Crystal & System & Method & Si-Sn distance (bond to the leaving group) [Å] & Si-O distance (new bond) [Å] & Angle between the new bond and the bond to the leaving group [degrees] \\
\hline
intermediate in the aqueous oxidation of the Si-Sn bond of SiH3-SnH3 (a cluster model of SiGeSn) by peracetic acid & 3 further explicit waters, etchant at 1 mol/L, multistep oxidation; at this point: adduct & B3LYP-D4/C-PCM & 3.107 & 1.777 & 165 \\